Calculated properties

- gas-phase dissociative ionization e⁻ + HfMe(OMe) → HfMe⁺ + OCH3 + 2 e⁻: CCSD(T)//ωB97X-D3(BJ) (remark: not checked against measurements) thermochemical threshold at 0 K 11.76 eV
- Si2N2O (Cmc21), vacancy of N next to interstitial H, charge +1, spin 1/2, about C1 symmetry, nucleus: Si with 1 O at 1.60 Å and 2 N at 1.69 to 1.71 Å, with the most spin: r2SCAN on HSE06 geometries (remark: this charge is never the stable one; the isotropic part lacks core polarization) Fermi-contact hyperfine coupling a for silicon-29 -359 MHz, A<sub>dip</sub>(²⁹Si) (A∥ = A<sub>iso</sub> + 2A_dip) -29.9 MHz
- clean TiN(100), MoCl5 adsorbed on a full inhibitor layer of ethanol (bound by EtOH → C2H5O* + ½ H2; 6.7 per nm²), less one molecule per cell,, 1.78 nm² of surface per supercell: rev-vdW-DF2//r2SCAN+rVV10 (remark: not checked against measurements) molecular adsorption energy, E(surface + molecule) − E(surface) − E(molecule) -2.02 eV
- a-InGaZnO<sub>4</sub> model prepared by cooling at 3 K/ps, In atom (bonded to 6 O; to 5 O without the defect; 3.51 Å from the defect) at an O vacancy (charge +2; the missing O was bonded to 2 In, 1 Ga and 1 Zn; nearest metals In at 2.0 Å, Zn at 2.1 Å, Ga at 2.3 Å, In at 2.8 Å and In at 2.8 Å): r2SCAN (remark: not checked against measurements; a learned potential made the glass; includes a lasting rearrangement of the glass; without the cell's charged background, about 0.2 eV higher per unit of positive charge; with the core hole its sign may differ) In 1s binding energy shift without final-state effects, relative to the In average in the defect-free film -0.06 eV, defect-induced initial-state shift in the In 1s binding energy of the same atom -0.21 eV
- 4H-SiC (P63mc), F on C's site, 4H polytype, hexagonal (h) C site, neutral, 1 unpaired electron, F relaxed off the site: PBEsol (remark: from a small supercell, whose images affect the defect strongly; rough, as an atom is too loosely held to be harmonic) k<sub>stretch</sub>(F–Si) for the Si closest to F among those adjacent to it or to its initial site 8.5 eV/Å², F–Si stretching force constant for the 2nd nearest Si atom among the neighbors of F and of its initial site -2.2 eV/Å², longitudinal spring constant between fluorine and its 3rd through 4th nearest silicon atoms among the neighbors of its relaxed and initial positions 1.7 eV/Å²
- hydroxylated α-cristobalite SiO<sub>2</sub>(101) with 4.9 single silanols per nm², reaction O-Hf(C5H5)2Cl* + H2O → O-Hf(C5H5)2(OH)* + HCl (co-reactant's ligand exchange; following O-H* + HfCp2Cl2 → O-Hf(C5H5)2Cl* + HCl; the grafted Hf is bonded to one O of the surface), slab model with a 1.63 nm² lateral cell: ωB97M-V//r2SCAN+rVV10 (remark: not checked against measurements) adsorption energy prior to reaction, negative for binding -0.64 eV, energy change on going from the separated reactants to the separated products 0.57 eV, energy of reaction from isolated reactants to adsorbed products, before any product desorbs 0.45 eV, E<sub>des</sub> (product) 0.12 eV
- Zn at the Rh(111)/β-Si<sub>3</sub>N<sub>4</sub>(0001) coincidence interface, A = 1.56 nm² per solute, coincidence lattice of 25:3 surface meshes, azimuthal rotation 30°, Si<sub>3</sub>N<sub>4</sub> strained by 2% and 2%: r2SCAN (remark: not checked against measurements; an idealized interface, with no sites tried inside the Si3N4; the host has moments that may be an artifact) ΔE<sub>seg</sub> (free surface) for a solute moving from a bulk Rh substitutional site onto the Rh fracture surface, negative if bound -0.51 eV
- Al<sub>3</sub>Nb (I4/mmm), Nb-rich by 0.2 at.%, D0_22 phase: RPBE + dilute-defect thermodynamics (remark: the same calculation in r2SCAN missed its lab check on diffusion in compounds) effective E<sub>a</sub> of diffusion by the Al vacancy mechanism at 300 °C, basal plane, sum of formation and migration energies 2.24 eV, effective activation energy for diffusion in the basal plane via the Al antisite-vacancy pair at 300 °C (formation + migration) 11.31 eV, effective activation energy for diffusion in the basal plane via the Nb antisite-vacancy pair at 300 °C (formation + migration) 2.32 eV, in-plane (basal) effective diffusion activation energy for interstitial Al at 300 °C, sum of formation and migration energies 5.08 eV
- interstitial hydrogen at the (011) twin boundary in NiSi (MnP structure type), 1 solute atom per 0.66 nm²: PBEsol (remark: not checked against measurements) Rice-Wang change in cleavage work per impurity atom (negative when embrittling), impurity at its minimum-energy site on either cleaved surface -1.42 eV
- polar orthorhombic (Pca21) ZrO2 with C on 6.25% of the cation sites, stress-free, one quasi-random Zr30C2O64 cell, uniform polarization reversal with oxygen crossing the cation planes, through Pbcm: PBEsol (remark: not checked against measurements) energy barrier to polarisation reversal, ΔE<sub>b</sub> 197.8 meV per formula unit, ΔE between final and initial polarization states, E<sub>final</sub> − E<sub>initial</sub>, with dopants kept on their original sites 0.1 meV per formula unit, P<sub>s</sub> = ΔP/2 along the c axis 71.0 μC/cm²
- splitting of adsorbed MoO<sub>2</sub>I into adsorbed MoO<sub>2</sub> and one iodine adatom on the silicon-terminated (10-11) plane of hexagonal MoSi<sub>2</sub>: harmonic transition-state theory on rev-vdW-DF2 (remark: this method missed its lab check on barriers; the surface itself rearranges; the barrier may be too low, as DFT didn't follow the whole path) log10 of the reverse rate constant in s⁻¹ at 300 °C, per site at unit coverages 4.8
- amorphous MoO<sub>3</sub> with an OH density of 4.1 nm⁻², as a model of native Mo oxide, tetrakis(dimethylamido)hafnium adsorbed on a full inhibitor layer of (dimethylamino)trimethylsilane (bound by SiMe3(NMe2) + H* → SiC3H9* + C2H7N; 2.7 per nm²), 1.46 nm² of surface per supercell: rev-vdW-DF2//r2SCAN+rVV10 (remark: not checked against measurements; one patch of a glass that a learned potential made) molecular adsorption energy, E(surface + molecule) − E(surface) − E(molecule) -0.68 eV
- CF3C(O)CO adsorbed on Rh(211): RPBE//rev-vdW-DF2 (remark: the same calculation in rev-vdW-DF2 missed its lab check) formation energy w.r.t. H<sub>2</sub>O(g) + CH<sub>4</sub>(g) + HF(g) + H<sub>2</sub>(g) 7.17 eV
- aqueous cleavage of the Si-N bond of Si(NH2)3-NHSiH3 (a cluster model of silicon nitride) by HO2⁻ (keeping its O-O bond), plus 3 explicit H2O, etchant conc. 1 M, proceeding associatively: r2SCAN-D4/SMD//B3LYP-D4 (remark: this method missed its lab check; the change with temperature is unreliable; ωB97M-V's Si-N barriers are far below those from measured etch rates) log10(k<sub>Eyring</sub>/s⁻¹) per bond at 80 °C with 1 mol/L etchant 4.1
- borophosphosilicate glass with three B and two P to 14 Si (modelled as Si28B6P4O75), one NO molecule, at one cell's bottleneck, in a ring of 4 Si, 1 B, 2 P and 7 O atoms, centred 1.88 Å from the nearest atom of the undisturbed glass, closest contact N to O 2.33 Å: r2SCAN+rVV10 (remark: not checked against measurements; the glass is a bond-switching model; the search can miss sites where the gas takes an electron or reacts) energy barrier for permeation from the gas phase to the highest saddle point on the most favourable path through the glass 0.93 eV, E<sub>TS</sub> − E<sub>min</sub> for diffusion (TS: highest point of the easiest path through the glass, min: lowest-energy site) 1.29 eV, permeation-barrier zero-point correction ΔE<sub>ZPE</sub> 0.06 eV
- non-crystalline Al<sub>3</sub>O<sub>3</sub>N, one H2O molecule, energetically preferred site in one glass model, centered 2.27 Å from the nearest atom of the unperturbed network, closest approach H–O at 1.58 Å: r2SCAN+rVV10 (remark: not checked against measurements; a learned potential made the glass; for the intact gas, which may also react with the glass) incorporation energy E<sub>inc</sub> (free-gas reference, negative means bound) -0.71 eV, E<sub>sol</sub>(with ZPE) − E<sub>sol</sub>(without ZPE) 0.14 eV